DFT results

Compound; Symmetry; Theory; E_f [eV atom⁻¹]
monoclinic copper tin lead telluride (Cu4SnPbTe6); Cm; r²SCAN; -0.2